First-principles data

Calculations on C substituting for Si at the coincidence interface of C54 TiSi₂(001) with bcc Ta(110) (1.18 nm²/solute atom, surface cells 6:15, twist θ = 10.7°, ε(Ta) = 1.6% and 0.2%, a < b < c) with RPBE (remark: not checked against measurements; an idealized interface, with no sites tried inside the Ta; a lower, rearranged form isn't counted; the solute relaxes over 1 Å off that site) yield a segregation energy from its most stable form, off the lattice sites beside an empty Si site, in bulk TiSi2 (negative if bound) (most stable site) of -2.35 eV.
Calculations on carbon substituted for silicon at the (101) twin boundary in C54-structured TiSi₂ (boundary solute density of one atom per 0.80 nm², a, b and c assigned from shortest to longest axis) with DFT-PBEsol (remark: not checked against measurements; the solute relaxes over 1 Å off that site) yield a segregation energy from its most stable form, off the lattice sites beside an empty Si site, in bulk TiSi2 (negative if bound) (most stable site) of -1.52 eV.